DFT results

Crystal  Symmetry  Case  Functional  Result
ScGaAl2N4  Cmmm, No. 65  at 12 gigapascals  r2SCAN  orientation-averaged phonon thermal conductivity at 300 K 23.51 W/m·K; directionally averaged lattice thermal conductivity at 300 K without isotope scattering 23.70 W/m·K
HfSiGe2O8  Pmmm, No. 47  -  r2SCAN+rVV10  mean atomic volume 10 Å^3/atom